## Au adatom on freestanding monolayer 2H-WSe2 under 2% biaxial tensile strain
HSE results
remark: such sites, shapes and spins missed their lab check
z(Au) − z(outer atomic plane), charge state q = 0: 2.38 Å
q_Bader(Au), charge state 0: -0.12 e
M_tot (spin only, q = -1): 0.0 μ_B
nearest-neighbour Au–Se distance in charge state -1: 2.96 Å
z(Au) − z(outer atomic plane), charge state q = -1: 2.29 Å
q_Bader(Au), charge state -1: -0.43 e